bare NiAl(110) surface, N atom (bonded to H and 2 C, and to Al of the surface) of intact adsorbed HNEtMe, at a coverage of 1.08/nm²
functional: RPBE ΔSCF on r²SCAN+rVV10 geometries
remark: its lab check passed, but had no case like this
N 1s binding energy (referenced to the Fermi level, calibrated to one measured line): 400.20 eV

Ga₂Se₃ (monolayer, structure type α-In₂Se₃), subjected to +4% biaxial strain, after structural optimization of a polar input geometry, tetracoordinate metal beneath hexacoordinate metal
functional: r²SCAN+rVV10
remark: not checked against measurements; another form is lower than the polar one
lattice constant a: 3.927 Å
distance between the top and bottom atomic planes: 6.15 Å
height of the middle anion above the metals' mean: 0.380 Å
2D electric polarization along the upward surface normal: -10.27 pC/m
electric potential of the vacuum above relative to the vacuum below: -1.160 V
mean in-plane 2D stress (positive if tensile): 4.58 N/m

the reaction CH2CN* → CH2* + CN* on Ni-terminated δ-Ni2Si(100) (axes b < a < c)
functional: rev-vdW-DF2
remark: not checked against measurements
reaction energy with each species adsorbed separately: 0.38 eV

Hf₀.₅Zr₀.₅O₂ (polar orthorhombic, Pca2_1) co-doped with Al on 6.25% and Si on 3.12% of cation sites, with charge-compensating vacancies on 1.56% of the O sublattice, relaxed lattice parameters and positions (zero stress), one Zr₁₅Hf₁₄Al₂SiO₆₃ SQS, no configurational averaging
functional: r²SCAN+rVV10
remark: not checked against measurements; the polar phase is strongly distorted
mean high-frequency relative permittivity: 4.75

Si(111) with a full layer of Cl, one on each top Si atom, etch step (*Si)2SiCl2 + F(g) → (*Si)SiCl2F + *Si• (F• breaking the Si-Si back bond; once the site has reacted with 1 Cl2), 1.15 nm² slab cell
functional: RPBE//r²SCAN+rVV10
remark: not checked against measurements; an adsorbed atom starts beneath the surface; includes the strain of a crowded layer; other bonds change too
reaction energy ΔE_r from the isolated reactants to the product: -4.54 eV

theta-tantalum nitride (P6̄m2), r²SCAN geometry
functional: r²SCAN
remark: its Fermi surface is small, so slight doping could change this greatly
Sharvin conductance per unit area through the (0001) plane: 0.0231 ×10¹⁵ S/m²
Sharvin conductance per unit area through the (101̄0) plane: 0.0347 ×10¹⁵ S/m²
Sharvin conductance per unit area through the (112̄0) plane: 0.0347 ×10¹⁵ S/m²
Sharvin conductance per unit area through the (101̄1) plane: 0.0304 ×10¹⁵ S/m²

low-k organosilicate glass (SiCOH) with a 1:3 CH3:Si ratio (Si₃₀C₁₀O₅₅H₃₀ supercell), one NH3 molecule
functional: r²SCAN+rVV10
remark: not checked against measurements; the glass is a bond-switching model; in some cells what the saddle joins is unconfirmed, or a lower path may be missing, or the top is approximate, as no saddle converged
median permeation barrier over 5 cells (highest point on the lowest-barrier path through the glass, relative to the free gas): 0.23 eV
permeation barrier height ΔE‡ + ΔZPE (highest point of the easiest path through the glass minus the free gas, median of 5 cells): 0.31 eV
median percolation barrier for diffusion through 5 glass cells, each measured from its deepest site: 0.74 eV
zero-point-corrected migration barrier (maximum along the most favorable pathway through the glass, referenced to the deepest site, median of 5 simulation cells): 0.70 eV

single N-for-O substitution in an amorphous oxide with cation composition In:Ga:Zn = 5:1:6
functional: HISS
remark: a learned potential made the glass; not checked against measurements, and a related check on crystals missed
standard deviation across sites of the reaction energy ΔE for V_O (q = 0) + ½N₂ → filled vacancy (q = -1) at E_F = E_CBM: 0.47 eV
standard deviation across sites of the reaction energy ΔE for V_O (q = +2) + ½N₂ → filled vacancy (q = -1) at E_F = E_CBM: 0.78 eV

amorphous InGaZnO4 (cooled at 270 K/ps), 11 non-hydroxyl O atoms (those within 4 Å of the defect) at interstitial H (charge -1; as a hydroxyl; nearest metals Zn at 2.1 Å, Ga at 2.3 Å, Ga at 2.5 Å, In at 2.9 Å and In at 3.2 Å)
functional: r²SCAN
remark: not checked against measurements; a learned potential made the glass; metals trap two of the electrons, and in HSE06 such forms are almost never as stable as charge +1; includes a lasting rearrangement of the glass; without the cell's charged background, about 0.2 eV higher per unit of positive charge
average initial-state O 1s BE shift vs. the same atoms in the defect-free cell: -0.31 eV

BN(C(CH₃)(NCH₃))(CH₃)* → Me-amd* + B* on Cu(111), Me-amd: N,N'-dimethylacetamidinate
functional: optB88-vdW//rev-vdW-DF2
remark: not checked against measurements
reaction energy with each species adsorbed separately: 1.90 eV

Pt_6 cluster on the clean GaN(101̄0) surface, lowest-lying isomer found, unreacted with the support
functional: GGA-PBEsol
remark: the same calculation in r2SCAN+rVV10 missed its lab check; a larger cell may hold a lower, longer shape
average adatom–adatom binding energy per atom of the cluster, isolated-adatom reference (positive = attractive): 1.04 eV
detachment energy of one atom to an isolated adatom: 1.70 eV
formation energy per atom relative to the bulk metal: 1.15 eV
energy to split into supported clusters of 4 and 2 atoms: 2.37 eV
energy to split into supported clusters of 3 and 3 atoms: 2.70 eV

C interstitial at the asymmetric 70° (10 6̄ 4̄ 1)/(8 6̄ 2̄ 9̄) grain boundary in hcp Ru, site at rank 39 of 94 in descending stability according to a machine-learned interatomic potential, solute atoms per area 0.99 nm⁻²
functional: PBEsol + Landauer transport
remark: the same calculation in r2SCAN missed its lab check on pure metals' clean boundaries
Δγ_GB (specific resistance change from the clean GB): 0.055 fΩ m²
resistance–area product (RA): 0.818 fΩ m²
electron reflection coefficient R (mean), (10 6̄ 4̄ 1) side incidence: 53.4 %
electron reflection coefficient R (mean), (8 6̄ 2̄ 9̄) side incidence: 59.0 %
area-normalised Landauer conductance, G/A: 0.6876 ×10¹⁵ S/m²

F-containing a-SiO₂ with 2.8 HF/nm² adsorbed (rearranged structure), removal of one surface atom as H2O(g), 1.45 nm² slab cell
functional: r²SCAN+rVV10
remark: not checked against measurements; a rebuilt layer, which a real surface needn't reach; an upper bound; one patch of a glass that a learned potential made
minimum removal energy over the sites sampled, any ligands coming from the surface: 0.55 eV

the aqueous equilibrium [SbCl2(OH)(H2O)] + Cl⁻ + H⁺ ⇌ [SbCl3(H2O)] + H2O
functional: ωB97M-V/SMD//B3LYP-D4 with 12 explicit outer waters
remark: not checked against measurements, and ωB97M-V/SMD's mean absolute error on binding constants is 1.8 log units
log K at 25 °C: -2.4
standard reaction free energy ΔG° at 25 °C: 13.6 kJ/mol

CH₃CH(CH₂)CH₃/IrAl(110), Al/Ir-terminated surface, slab cell with a surface area of 1.02 nm²
functional: optB88-vdW//rev-vdW-DF2
remark: not checked against measurements; at best metastable in rev-vdW-DF2; a forced packing, past saturation
mean formation energy per adsorbate at 7.8 per nm², against CH₄(g) and H₂(g): 4.76 eV

the gas-phase reaction BH2(NMe2) → BH + HNMe2
functional: PBE0-D3(BJ)
remark: not checked against measurements
ΔH_298K for the reaction: 531.4 kJ/mol
reaction entropy at a temperature of 298 K and a pressure of 1 bar: 154 J/(mol K)

gaseous fluoromethane (CH3F), C atom (bonded to 3 H and F), isolated gas-phase molecule
functional: PBEsol ΔSCF on r²SCAN+rVV10 geometries
C 1s photoelectron peak position on a vacuum-referenced binding-energy scale calibrated with one experimental line: 293.54 eV
C 1s binding energy shift relative to C bonded to 4 H in gas-phase CH₄: 2.70 eV

a-InGaZnO (In:Ga:Zn = 2:2:1), O atom (bonded to 2 In and 1 Ga; 2.78 Å from the defect) at interstitial H (charge -1; as H on metal; nearest metals Ga at 1.6 Å, Ga at 2.4 Å, Zn at 2.5 Å, Zn at 3.0 Å and In at 3.5 Å)
functional: r²SCAN
remark: such values missed their lab check; a learned potential made the glass; usually not the lowest form at this charge; includes a lasting rearrangement of the glass
¹⁷O quadrupole coupling C_Q (eQV_zz/h): 5.43 MHz
asymmetry parameter of the nuclear quadrupole interaction: 0.59

cubic indium phosphide (F4̄3m), Na at the In position (NaIn), lowest-energy configuration for each charge state
functional: DD-r²SCAN
elastic dipole P at charge -2, Fermi level at the valence band maximum, with P_ij = P δ_ij (positive for expansion of the host): 3.1 eV

gas-phase reaction VCl3I → VCl3 + I
functional: PBE0-D3(BJ)
ΔH_diss(298 K) of the bond: 159.5 kJ/mol
reaction entropy at a temperature of 298 K and a pressure of 1 bar: 132 J/(mol K)

Si0.5Ge0.5(100)-(2×1), with one H on each dimer atom, etch step (*Si)GeF3 + HF(g) + H2O(g) → *SiH + GeF4(g) + H2O(g) (HF breaking the last Ge-Si back bond, with H2O as the proton's relay; once the site has reacted with 2 HF), at a site where one Ge atom starts bonded to F at 1.72, F at 1.74, F at 1.74, Si at 2.39 Å, 1.22 nm² cell
functional: HSE06-D3(BJ)//r²SCAN+rVV10
remark: not checked against measurements; one random arrangement of the alloy
coadsorption energy of the two molecules before reaction (negative = bound): -0.75 eV
reaction energy ΔE = E(separated products) − E(separated reactants): 0.39 eV
ΔE_rxn (separated reactants → adsorbed products, before desorption): 0.43 eV
desorption energy (E_des) of both product molecules: -0.04 eV

gas-phase reaction SiH2Cl2 + H2O → SiHCl2(OH) + H2
functional: CCSD(T)//PBE0-D3(BJ)
remark: not checked against measurements; the barrier from the reactants' complex may be much higher
apparent enthalpy barrier of the single step at 298 K, relative to infinitely separated reactants: 143.8 kJ/mol

monoclinic HfO2 (P21/c), interstitial Mn, with the pure elements as reservoirs
functional: rev-vdW-DF2 with HSE06 band edges
remark: a lower state may be missing; not checked against measurements
defect formation energy E^f for a mid-gap Fermi level: 1.61 eV
most stable charge state with the Fermi level at midgap: 2 e

AlN:Gd (8.33 cat%), layered hexagonal structure with the layers fixed flat, pinned to the wurtzite polymorph's (0001) surface mesh, biaxial in-plane strain of +2%, cation disorder from a single Al₄₄Gd₄N₄₈ SQS
functional: r²SCAN+rVV10
remark: not checked against measurements
energy relative to the wurtzite film: 288.1 meV per formula unit

a-InGaZnO (In:Ga:Zn = 2:3:1), O atom (bonded to 1 In and 2 Ga; 1.64 Å from the defect) at interstitial H (charge -1; as a hydroxyl; nearest metals Ga at 2.5 Å, In at 2.5 Å, Ga at 2.6 Å, Ga at 3.0 Å and Ga at 3.0 Å)
functional: r²SCAN
remark: such values missed their lab check; a learned potential made the glass; it may ionize in a larger cell; metals trap two of the electrons, and in HSE06 such forms are almost never as stable as charge +1
¹⁷O quadrupole coupling C_Q (eQV_zz/h): 3.67 MHz
asymmetry parameter of the nuclear quadrupole interaction: 0.44

clean Mo(110), reaction [C2H3O]* + Hf(NMe2)4 → NMe2* + [C2H3O]Hf(NMe2)3* (Hf(NMe2)4 = tetrakis(dimethylamido)hafnium) at a full inhibitor layer of acetic acid (bound by AcOH → C2H3O* + O* + ½ H2; 3.9 per nm²), at a gas pressure of 10 Pa, in a 1.54 nm² simulation cell
functional: transition-state theory on rev-vdW-DF2//r²SCAN+rVV10
remark: not checked against measurements; with estimated vibrations
lg(k/s⁻¹) for the reaction starting from the adsorbed state, 250 °C: -0.3

bcc Mo(211) under a thin melt-quenched Ru layer, layer with 33 atoms nm⁻², mean of 2 structures, cell cross-section 146 Å²
functional: r²SCAN
remark: not checked against measurements; a learned potential made the layer; so thin a layer can crystallize, which makes the result depend on the cell; the samples are probably one ordered structure
fraction of reflected electrons with conserved in-plane wavevector: 0.54
fraction of electrons undergoing interband reflection: 0.36

(001)-oriented anatase TiO₂/HfO₂ superlattice, 2 and 2 cation planes in turn, stress-free, space group P21/m, the ideal anatase cell's axes a ≤ b, single domain at 0 K and fixed strain
functional: GGA-PBEsol
remark: the same calculation in r2SCAN+rVV10 missed its lab check
dielectric constant perpendicular to the layers from a finite difference between ±1 MV/cm: 17.3
field-induced out-of-plane polarization at 1 MV/cm: 1.44 μC/cm²
stored energy density at an out-of-plane field of 1 MV/cm: 0.72 J/cm³

H interstitial in a stack of amorphous HfO₂ between two TiN(111) electrodes with 5.2 more O per nm², interface 1, 0.9 Å from the electrode's surface plane, 8.6×10¹³ /cm²
functional: r²SCAN
remark: one site in one model; includes a wider rearrangement of the stack; not checked against measurements
defect formation energy, E_F set by the metal electrode, μ from the total energy of the H₂ molecule: -0.68 eV

zinc-blende gallium antimonide (F4̄3m), Ti at the Ga position (TiGa)
functional: r²SCAN+rVV10
Q_Bader(Ti), q = +1: 1.36 e
Q_Bader(Ti), q = 0: 1.30 e
Q_Bader(Ti), q = -1: 1.16 e

a-InGaZnO (In:Ga:Zn = 1:3:6), O atom (neighbours Zn at 1.85 Å (which has 3 O), Zn at 1.90 Å (4 O), Zn at 1.94 Å (4 O); 2.81 Å from the defect) at an O vacancy (charge 0; the missing O was bonded to 1 In, 1 Ga and 1 Zn; nearest metals Ga at 1.7 Å, In at 1.8 Å, Zn at 2.5 Å, Zn at 3.3 Å and Zn at 3.5 Å)
functional: LAK on r²SCAN geometries
remark: such values missed their lab check; a learned potential made the glass
¹⁷O quadrupole coupling C_Q (eQV_zz/h): 4.16 MHz
asymmetry parameter of the nuclear quadrupole interaction: 0.63

2H-tungsten diselenide, Cu in an interstitial position (Cuᵢ), chemical potentials referenced to the elemental phases
functional: r²SCAN+rVV10 with HSE06 band edges
remark: a lower state may be missing; not checked against measurements
defect formation energy E^f for a mid-gap Fermi level: 1.49 eV
most stable charge state with the Fermi level at midgap: 1 e